We ran r2SCAN+D4 on As4B3In (P-43m, No. 215) (remark: without LO-TO splitting) and found that its highest optical phonon frequency at Γ is 605 cm⁻¹.